orthorhombic CaBa2S3 (space group Immm), (100) facet, film 6.4 angstroms in thickness by r2SCAN meta-GGA → electron affinity 2.11 eV
Al2MoO6 (space group P42/mnm), (001) surface, 17.1 Å film by WC → electron affinity 4.06 eV
rhombohedral ordered In0.2Al0.8As0.8Sb0.2 (space group R3m), (11-20) facet, film 8.3 angstroms in thickness by rev-vdW-DF2 → electron affinity 4.25 eV
tetragonal ordered Sn0.5Ge0.25Si0.25 (space group I-42d), (110) facet, 8.6-Å-thick slab passivated with hydrogen by MS1 → electron affinity 3.44 eV
Al2TeSe4 (space group I4/m), (101) surface, 9.7 Å film by r2SCAN meta-GGA → electron affinity 4.24 eV
monoclinic ZnCaP (space group C2/m), (001) facet, film 18.8 angstroms in thickness by r2SCAN meta-GGA → electron affinity 1.94 eV
KNaCd2Sb2 (space group P-3m1), (11-20) surface, 7.2 Å film by PBEsol+D3 → electron affinity 3.89 eV
rhombohedral TiNa2TeO6 (space group R-3), (11-20) facet, film 8.1 angstroms in thickness by HISS → electron affinity 4.06 eV
hexagonal ZnTe (space group P6422), (11-20) facet, film 9.2 angstroms in thickness by HISS → electron affinity 3.88 eV [experimental value: ZnTe (F-43m): electron affinity = 3.5 eV (300 K)]
orthorhombic PtSnS2Te2 (space group Imm2), (010) facet, film 7.8 angstroms in thickness by HSE06 hybrid DFT → electron affinity 4.87 eV
Rb2NbO3F, (100) film, about 10 Å thick, with Na for the outermost Rb by r2SCAN meta-GGA → electron affinity 3.63 eV
K3BP2 (space group C2/c), (110) surface, 6.2 Å film by r²SCAN+D3(BJ) → electron affinity 1.25 eV